Computed values

crystal, symmetry, functional, cell volume per atom [Å³ per atom]
Zr2TiGeO8, "P2, monoclinic", DFT (r2SCAN), 11.1